First-principles data

MoO2Br2* + SiH3* → MoO2Br* + SiH3Br* on Mo(111)
functional: rev-vdW-DF2
remark: this method missed its lab check; only an estimate, as no saddle converged
activation barrier from reactants adsorbed at infinite separation: 2.22 eV

the reaction RuCl4* + SiH3* → RuCl3* + SiH3Cl* on Ru(0001)
functional: r2SCAN+rVV10//rev-vdW-DF2
remark: the same calculation in rev-vdW-DF2 missed its lab check; only an estimate, as no saddle converged; a reactant or product has no intact minimum; further bonds break past the saddle
activation barrier from reactants adsorbed at infinite separation: 1.52 eV

reaction Rh(Cp)* + O* → Rh(cyclo[CCHCHCHCH])* + OH* on Rh(211)
functional: rev-vdW-DF2
remark: this method missed its lab check
activation barrier from reactants adsorbed at infinite separation: 1.23 eV

reaction Ir(MeCp)(cod)* + O* → Ir(cyclo[CCH2CH2CHCHCH2CH2CH])(MeCp)* + OH* on Ir(111), cod: 1,5-cyclooctadiene
functional: RPBE//rev-vdW-DF2
remark: a lower path, on which other bonds change too, may exist
activation barrier from reactants adsorbed at infinite separation: 1.40 eV

step in which adsorbed Ti(NH)Cl4 and adsorbed H react to give adsorbed Ti(NH)Cl3 and adsorbed HCl on N/Ti-terminated TiN(100)
functional: optB88-vdW//rev-vdW-DF2
remark: the same calculation in rev-vdW-DF2 missed its lab check; only an estimate, as no saddle converged; a reactant or product has no intact minimum
activation barrier from reactants adsorbed at infinite separation: 1.54 eV

reaction TiF* + H* → Ti* + HF* on Si/Ti-terminated C54-TiSi2(131) (axes a < b < c)
functional: optB88-vdW//rev-vdW-DF2
remark: the same calculation in rev-vdW-DF2 missed its lab check; only an estimate, as no saddle converged
activation barrier from reactants adsorbed at infinite separation: 2.04 eV

reaction MoO2Br2* + H* → MoO2Br* + HBr* on Si-terminated tetragonal MoSi2(112)
functional: r2SCAN+rVV10//rev-vdW-DF2
remark: the same calculation in rev-vdW-DF2 missed its lab check
activation barrier from reactants adsorbed at infinite separation: 1.36 eV

H* + Ta(C2H5)Cl4* → C2H6* + TaCl4* on Al-terminated Al3Ta(110)
functional: r2SCAN+rVV10//rev-vdW-DF2
remark: the same calculation in rev-vdW-DF2 missed its lab check; a lower minimum lies just before the saddle
activation barrier from reactants adsorbed at infinite separation: 0.37 eV